Calculations on the dissociation of SiClI₃* into SiClI₂* and I* on Si-terminated hexagonal MoSi₂(10-11) with harmonic transition-state theory on r2SCAN+rVV10//rev-vdW-DF2 (remark: the same calculation in rev-vdW-DF2 missed its lab check on barriers; the saddle has no imaginary mode on a rigid slab) yield a log10 k_fwd (s⁻¹) at 200 °C of 9.0, a log10 k_fwd (s⁻¹) at 300 °C of 9.7, a log10 k_fwd (s⁻¹) at 400 °C of 10.1 and a log10 of the reactive sticking coefficient at 300 °C of -1.9.

Calculations on the reaction cyclo[CH(SiI3)CHCHCHCH]* → (Cp)* + SiI3* on Ni/Si-terminated NiSi(111) with harmonic transition-state theory on RPBE//rev-vdW-DF2 yield a log10 k_fwd (s⁻¹) at 200 °C of 6.1, a log10 k_fwd (s⁻¹) at 300 °C of 7.4, a log10 k_fwd (s⁻¹) at 400 °C of 8.3, a log10(k_rev/s⁻¹) at 300 °C, per site at unit coverages of 0.2 and a log10 of the reactive sticking coefficient at 300 °C of -8.8.

Calculations on the surface reaction CH₃C(O)CHCCHC(ads) + O(ads) → CH₂C(O)CHCCHC(ads) + OH(ads) on Ru(0001) with harmonic transition-state theory on optB88-vdW//rev-vdW-DF2 (remark: the same calculation in rev-vdW-DF2 missed its lab check on barriers; the barrier may be too low, as DFT didn't follow the whole path) yield a base-10 logarithm of the per-site forward rate constant in s⁻¹ at 200 °C and unit coverages of -2.6, a base-10 logarithm of the per-site forward rate constant in s⁻¹ at 300 °C and unit coverages of 0.1, a base-10 logarithm of the per-site forward rate constant in s⁻¹ at 400 °C and unit coverages of 1.9 and a log10(k_rev/s⁻¹) at 300 °C, per site at unit coverages of 4.2.

With harmonic transition-state theory on RPBE//rev-vdW-DF2, we obtain for CHOH* → COH* + H* on Ir(211) a log10 k_fwd (s⁻¹) at 200 °C of 9.5, a log10 k_fwd (s⁻¹) at 300 °C of 10.1, a log10 k_fwd (s⁻¹) at 400 °C of 10.6 and a log10(k_rev/s⁻¹) at 300 °C, per site at unit coverages of 4.3.

With harmonic transition-state theory on rev-vdW-DF2, we obtain for on Mo(111), the step SiHOC(CH₃)(CHC(CH₃)(O))(a) → acac(a) + SiH(a) (acac: acetylacetonate) (remark: this method missed its lab check on barriers; the barrier may be far too high, as the path may not begin at the reactant's lowest pose; no saddle, as the path falls straight to the products) a log10 k_fwd (s⁻¹) at 200 °C of 9.1, a log10 k_fwd (s⁻¹) at 300 °C of 9.8, a log10 k_fwd (s⁻¹) at 400 °C of 10.3 and a log10(k_rev/s⁻¹) at 300 °C, per site at unit coverages of 4.4.

With harmonic transition-state theory on optB88-vdW//rev-vdW-DF2, we obtain for the reaction SiCl2F2* → SiClF2* + Cl* on Ru/Si-terminated CsCl-type RuSi(110) (remark: the same calculation in rev-vdW-DF2 missed its lab check on barriers) a log10 k_fwd (s⁻¹) at 200 °C of 4.1, a log10 k_fwd (s⁻¹) at 300 °C of 5.4, a log10 k_fwd (s⁻¹) at 400 °C of 6.3, a log10(k_rev/s⁻¹) at 300 °C, per site at unit coverages of -1.9 and a log10 of the reactive sticking coefficient at 300 °C of -7.3.

With harmonic transition-state theory on optB88-vdW//rev-vdW-DF2, we obtain for the reaction (EtCp)* → cyclo[C(CHCH3)CHCHCHCH]* + H* on Si-terminated CoSi2(111) (remark: the same calculation in rev-vdW-DF2 missed its lab check on barriers; the barrier may be too low, as DFT didn't follow the whole path) a log10 k_fwd (s⁻¹) at 200 °C of 3.9, a log10 k_fwd (s⁻¹) at 300 °C of 5.4, a log10 k_fwd (s⁻¹) at 400 °C of 6.5 and a log10(k_rev/s⁻¹) at 300 °C, per site at unit coverages of 4.3.

Calculations on the elementary step CH₃N(CH₂)CH₂* + * → CH₃N(CH)CH₂* + H* on RuAl(100) with Al termination with harmonic transition-state theory on optB88-vdW//rev-vdW-DF2 (remark: the same calculation in rev-vdW-DF2 missed its lab check on barriers) yield a log10 k_fwd (s⁻¹) at 200 °C of 2.3, a log10 k_fwd (s⁻¹) at 300 °C of 4.3, a log10 k_fwd (s⁻¹) at 400 °C of 5.8 and a log10(k_rev/s⁻¹) at 300 °C, per site at unit coverages of 8.8.

With harmonic transition-state theory on rev-vdW-DF2, we obtain for the elementary step Al(CH₃)Br₂* + * → Al(CH₃)Br* + Br* on Al₃Ta(110) with Al termination (remark: this method missed its lab check on barriers) a log10 k_fwd (s⁻¹) at 200 °C of 8.1, a log10 k_fwd (s⁻¹) at 300 °C of 8.9, a log10 k_fwd (s⁻¹) at 400 °C of 9.4, a log10(k_rev/s⁻¹) at 300 °C, per site at unit coverages of 11.5 and a log10 of the reactive sticking coefficient at 300 °C of 0.0.

With harmonic transition-state theory on r2SCAN+rVV10//rev-vdW-DF2, we obtain for Ti(NH₂)Cl* dissociation to Ti(NH₂)* + Cl* on the TiN(100) surface exposing both N and Ti (remark: the same calculation in rev-vdW-DF2 missed its lab check on barriers) a log10 k_fwd (s⁻¹) at 200 °C of -5.5, a log10 k_fwd (s⁻¹) at 300 °C of -2.3, a log10 k_fwd (s⁻¹) at 400 °C of -0.1 and a log10(k_rev/s⁻¹) at 300 °C, per site at unit coverages of 10.5.

Calculations on the Langmuir–Hinshelwood step cyclo[CCCH₂CH₂CHCHCH₂CH](a) + O(a) → cyclo[CCCH₂CHCHCHCH₂CH](a) + OH(a) over Rh(211) with harmonic transition-state theory on rev-vdW-DF2 (remark: this method missed its lab check on barriers) yield a base-10 logarithm of the per-site forward rate constant in s⁻¹ at 200 °C and unit coverages of -1.3, a base-10 logarithm of the per-site forward rate constant in s⁻¹ at 300 °C and unit coverages of 1.2, a base-10 logarithm of the per-site forward rate constant in s⁻¹ at 400 °C and unit coverages of 3.0 and a log10(k_rev/s⁻¹) at 300 °C, per site at unit coverages of -1.0.

With harmonic transition-state theory on rev-vdW-DF2, we obtain for the reaction CH3C(N)NC(CH2)O* + O* → CH3C(N)NC(CH)O* + OH* on Cu(111) (remark: this method missed its lab check on barriers) a base-10 logarithm of the per-site forward rate constant in s⁻¹ at 200 °C and unit coverages of 2.1, a base-10 logarithm of the per-site forward rate constant in s⁻¹ at 300 °C and unit coverages of 4.1, a base-10 logarithm of the per-site forward rate constant in s⁻¹ at 400 °C and unit coverages of 5.4 and a log10(k_rev/s⁻¹) at 300 °C, per site at unit coverages of 5.2.

With harmonic transition-state theory on RPBE//rev-vdW-DF2, we obtain for the reaction Al(dmap)(CH3)* → Al(dmap)* + CH3* on Al/Ni-terminated NiAl(110) (dmap: 1-dimethylamino-2-propoxide) a log10 k_fwd (s⁻¹) at 200 °C of 3.6, a log10 k_fwd (s⁻¹) at 300 °C of 5.3, a log10 k_fwd (s⁻¹) at 400 °C of 6.5 and a log10(k_rev/s⁻¹) at 300 °C, per site at unit coverages of 10.1.

Calculations on the reaction Al(N(CH3)2)2* + TiCpCl3* → Al(N(CH3)2)2Cl* + TiCpCl2* on Al-terminated γ-TiAl(110) with harmonic transition-state theory on rev-vdW-DF2 (remark: this method missed its lab check on barriers; close to its periodic image, so may depend on the cell's size; a lower minimum lies just before the saddle) yield a base-10 logarithm of the per-site forward rate constant in s⁻¹ at 200 °C and unit coverages of 13.0, a base-10 logarithm of the per-site forward rate constant in s⁻¹ at 300 °C and unit coverages of 13.1 and a base-10 logarithm of the per-site forward rate constant in s⁻¹ at 400 °C and unit coverages of 13.1.

Calculations on AlHI* dissociation to AlI* + H* on the Al₃Sc(111) surface exposing both Al and Sc with harmonic transition-state theory on RPBE//rev-vdW-DF2 (remark: no saddle, as the path falls straight to the products) yield a log10 k_fwd (s⁻¹) at 200 °C of 9.4, a log10 k_fwd (s⁻¹) at 300 °C of 10.1, a log10 k_fwd (s⁻¹) at 400 °C of 10.5 and a log10(k_rev/s⁻¹) at 300 °C, per site at unit coverages of 7.9.

Calculations on the reaction Cu(hfac)2* → Cu(CF3C(O)CC(CF3)O)(hfac)* + H* on Al-terminated θ-CuAl2(001) precovered with 1.1 hfac per nm² (1.83 nm² cell, hfac: hexafluoroacetylacetonate) with harmonic transition-state theory on rev-vdW-DF2 (remark: this method missed its lab check on clean surfaces' barriers; the surface itself rearranges; the layer rearranges into a higher form than its reference, and a lower one may exist; may be too fast, as any rise to the separated fragments isn't counted) yield a log10 k_fwd (s⁻¹) at 200 °C of -11.6, a log10 k_fwd (s⁻¹) at 300 °C of -7.2, a log10 k_fwd (s⁻¹) at 400 °C of -4.0 and a common logarithm of the reaction probability per surface collision from the gas phase at 300 °C, layer blocking not included of 0.0.